Simulation summary

With r²SCAN+rVV10, we obtain for triclinic CaMgMo₆S₈ in P-1 a calculated band gap Eg of 1.43 eV.

With DFT (r2SCAN), we obtain for tetragonal LiY₃Sc₄Si₃Te in P4/nmm a ⟨γ⟩_Wulff of 0.47 J/m2, a Wulff area ratio A_{hkl}/A_total for the dominant form of 72 %, an ECS flatness of 4.87, an equilibrium crystal shape (ECS) elongation of 1, a Wulff crystal sphericity of 0.62 and a formation energy ΔEf for a 5 nm crystallite of -0.660 eV/atom.

Calculations on hexagonal KZr₂O₂N in P-6m2 with DFT (r2SCAN) yield a net magnetization of 0.00 μ_B/atom.

Calculations on cubic Ti₃TaC₃N in Pm-3m with DFT (r2SCAN) yield a volume of 10.2 Å³/atom.

With r²SCAN+rVV10, we obtain for the neutral V_Ag defect in cubic Pr₃Ag₃Sb₄ in I-43d (Ag-rich) a ΔEf of 0.36 eV.

Calculations on tetragonal Na₅Sr₅Sm₆SbS₁₅ in I-4m2 with r²SCAN+rVV10 yield a density of 4.28 g/cm³ and an E_compound − E_competing phases of 57 meV/atom.

With r²SCAN+rVV10, we obtain for orthorhombic GaAl₂P₃ in Cmc2₁ a net magnetization of 0.00 μ_B/atom.

With DFT (r2SCAN), we obtain for monoclinic BaIrO₃ in C2/c a density of 9.15 g/cm³, an E_compound − E_competing phases of 36 meV/atom, a cohesive energy Ec of 5.33 eV/atom and a total DOS at the Fermi energy of 0.40 per eV per atom. Experimentally, it has a density of 9.17 g/cm³ (6H, crystallographic density).

With r²SCAN+rVV10, we obtain for monoclinic NbSe₃ in P2₁/m an E_form of -0.80 eV/atom.

With DFT (r2SCAN), we obtain for Sc2TeSe in Fd-3m a density of 5.38 g/cm³, an E_compound − E_competing phases of 61 meV/atom, a cohesive energy Ec of 4.76 eV/atom and a total DOS at the Fermi energy of 0.63 per eV per atom.

With r²SCAN+rVV10, we obtain for CuAlSeS in I212121 a shear modulus of 34 GPa and a modulus of elasticity in tension of 90 GPa.

With DFT (r2SCAN), we obtain for a (11-20) slab of rhombohedral YAlO₃ in R-3c a surface energy σ of 1.52 J/m2.